Calculated properties

* BPSG (Si₂₈B₆P₄O₇₅ model, Si:B:P = 14:3:2), reaction B-O + CH3OH → B-OCH3 + H-O of one molecule with one B-O bond, pre-reactive complex at a 1.35 Å bond chosen as representative, in a 149° B–O–Si bridge, with 3 O on the attacked B and 1 B + 1 Si on the leaving O: r²SCAN+rVV10 (remark: the glass is a bond-switching model) distance of the departing oxygen atom from the attacked boron atom 1.41 Å, B–O_mol distance at the attacked B 1.67 Å, d(O_molecule–H_transferred) 0.98 Å, distance of the transferred hydrogen atom from the leaving oxygen atom 2.71 Å